First-principles data

Calculations on ordered YTe$_{0.5}$S$_{0.5}$ in R$\bar{3}$m with PBEsol yield an atomic volume of 24.1 Å³ per atom.
Calculations on CdHg$_{2}$MgTe$_{4}$ in R3m with PET-MAD-S 1.6+D3(BJ) (machine-learned potential) (remark: without LO-TO splitting) yield a maximum zone-center phonon frequency (no LO-TO splitting) of 272 cm-1.